westerveldite (iron arsenide), ε_biax = +0.75% in the (100) plane | GGA-PBE | largest on-site spin moment 1.236 μ_B [observed: unstrained FeAs (MnP type, Pnma): ordered moment = 0.5 μB (for Fe, double-helical spin order)]
CuGaS2 (P3m1), -3% biaxial strain in the (0001) plane | GGA-PBE (remark: doubtful) | density of states within about 0.2 eV of the Fermi energy 0.080 states/eV per atom
scheelite-type hafnium germanate, uniaxially strained by +2.25% along [110] | GGA-PBE | ΔE vs. the undeformed cell 4.321 meV/atom | uniaxial stress σ (positive in tension) 5.741 GPa
PbSn2C3 (P3m1, #156), uniaxially strained by -3% along [0001] | r²SCAN | calculated energy gap 0.27 eV
Nb2Si2CGe3 (Cmm2, #35) | GGA-PBE | ΔH_f 0.27 eV per atom
ScAg2 (P6/mmm, #191), pressure: 3 GPa | GGA-PBEsol | lowest ω_opt(Γ) (< 0 if imaginary) 31.53 1/cm
BaCaTi2O6 (Fm-3m), +1% biaxial strain in the (110) plane | PET-OMAD-S (machine-learned potential) | lowest ω_opt(Γ) (< 0 if imaginary) -176.2 1/cm
titanium monosilicide (TiSi) (Cmmm, #65) | GGA-PBE | lowest ω_opt(Γ) (< 0 if imaginary) 135.3 1/cm
lanthanum scandate (LaScO3) (P3m1, #156), pressure: 4.5 GPa | r²SCAN | lattice parameter a 3.672 angstrom | unit-cell parameter c 5.746 angstrom | crystal density 5.738 g/cm³ | avg. NN distance r_NN 2.184 angstrom [observed: LaScO3 (perovskite, Pnma) at ambient pressure: density = 5.786 g/cm³ (from unit-cell volume)]
MgCo6Ga6 (P6/mmm, #191) | GGA-PBE | V/N 13.4 Å3/atom
MgSc2C2 (P-6m2), -1% biaxial strain in the (0001) plane | MACE-MPA-0 (machine-learned potential) | ΔE vs. the undeformed cell 2.206 meV/atom | average in-plane normal stress (+ tensile, − compressive) -2.404 GPa
fluorite-type PtAl2 (Fm-3m), -1% biaxial strain in the (001) plane | MS2 | density of states within about 0.2 eV of the Fermi energy 0.385 states/eV per atom | mean carrier speed at the Fermi energy 10.04 10⁵ m/s